compound	space group	method	ΔHf [eV/atom]
HgCdTe2	P-4m2	DFT-PBE	-0.31